{"compound": "clean InP(110)", "system": "surface P atom (bonded to H and 3 In; 0.4 Å below the adsorbate-free surface's top heavy atom) beside the adsorbed product of the step H2O → OH* + H* (H2O dissociates at a bond to H), 0.68 nm⁻² coverage", "method": "HSE06 ΔSCF on r2SCAN+rVV10 geometries", "remark": "its lab check passed, but had no case like this; the product may have lower forms", "core-level P 2p3/2 binding energy (from the vacuum level of the adsorbate-free surface, calibrated to one measured line) [eV]": 134.05, "core-level P 2p3/2 binding-energy shift (relative to the substrate's own line) [eV]": 0.71}